DFT results

Compound	Space group	System	Theory	Result	observed
Ir3Cr2	P-3m1, trigonal	-	DFT-r2SCAN	density ρ 16.37 g/cm3; E_hull (compound itself excluded from the hull) 80 meV atom⁻¹; atomisation energy per atom 5.83 eV per atom; total density of states (TDOS) at EF 0.86 per eV per atom	-
RhPdMn2Te2	P-4m2, tetragonal	-	DFT-r2SCAN	largest atomic magnetic moment 4.22 Bohr magnetons; μ0M 0.88 T; magnitude of the spin polarization at the Fermi level 67 %; energetic preference for ferromagnetism over the lowest-lying alternative ordering 52 meV per magnetic atom	-
antifluorite rubidium telluride	Fm-3m, cubic	-	DFT-PBE	density ρ 3.11 g/cm3; atomisation energy per atom 2.33 eV per atom	Rb2Te (phase not stated): density = 3.62 g/cm³ (pycnometric)
CrCl	P4/nmm, tetragonal	transition: Néel	r2SCAN+U fit to orders, Monte Carlo	T_N (fit to magnetic configurations) 618 K	-
Ir6CoTa	Fm-3m, cubic	-	DFT-r2SCAN	density ρ 20.25 g/cm3; E_hull (compound itself excluded from the hull) 77 meV atom⁻¹; atomisation energy per atom 7.23 eV per atom; total density of states (TDOS) at EF 0.64 per eV per atom	-
ScPt2	Immm	-	DFT-r2SCAN	total magnetic moment per atom 0.0 Bohr magnetons per atom	-
α-sodium hydroxide	Cmcm, orthorhombic	-	derived from G0W0 with the Bethe-Salpeter equation (from r2SCAN)	calculated absolute difference between the optical band gap and 5.2 eV 0.40 eV	-
SrFrSb	P-6m2, hexagonal	-	r2SCAN+rVV10	volume per atom 52 A^3/atom	-
NiTlCl3	Pm-3m, cubic	-	r2SCAN+rVV10	volume per atom 22 A^3/atom	-
Er2O6S	I-42m, tetragonal	-	DFT-r2SCAN	formation enthalpy -2.9 eV per atom	-
(10-1)-oriented Bi3O2Cl2F3 surface	P-1, triclinic	-	r2SCAN+rVV10	E_surf 0.3 J/m^2	-
In7ZnCaSr	P4mm, tetragonal	-	DFT-r2SCAN	total magnetic moment per atom 0.0 Bohr magnetons per atom	-
CsCl-type AlPd	-	-	DFT-r2SCAN	K0 172 GPa	-
As4TeSe5	P-1	-	r2SCAN+rVV10	volume per atom 27 A^3/atom	-
LuLiGe	P63mc, hexagonal	-	DFT-r2SCAN	shear modulus μ 62.1 GPa; modulus of elasticity 144 GPa	-
SnNi2Sb	P-6m2, hexagonal	-	DFT-r2SCAN	volume per atom 17 A^3/atom	-